Simulation summary

Ca₂MgTe₃(113̄) surface [#10]; r2SCAN+rVV10; surface energy: 0.48 J/m^2
Mg3GeN [Pm-3m], (210) surface; r²SCAN; electron work function: 3.92 eV
ordered CeTa₁.₅Nb₁.₅S₆ [#155]; r²SCAN (remark: the magnetic order is undecided); net spin moment: 0.00 μ_B/atom
Na6Cu3Ti2GeO12 [C2/m]; derived from displacements and Berry phases for the dielectric response (r2SCAN+U); lowest polar transverse optical phonon frequency ω_TO: 148 cm^-1
V2O5 [P4/nmm]; r²SCAN; G-modulus: 32 GPa; modulus of elasticity: 81 GPa
Mo₃AlGe₄Si [#5]; r2SCAN, with independent particles; thin-film extinction coefficient (k) at λ = 365 nm: 2.50; refractive index n of the film at 365 nm: 3.95
NaYCd₂S₄(011̄4) surface [#164]; r²SCAN; surface energy: 0.55 J/m^2
Cs₂Rb₂K₂O [#142], wavelength: 633, thickness: 10; r²SCAN; CIELAB a*: -5; b* component in CIE L*a*b* color space: 44; metric chroma (C*): 44; solar absorptivity of a planar surface: 35 %; luminous transmittance in daylight (10 nm film): 93 %; spectral width of the hyperbolic region: 0.00 eV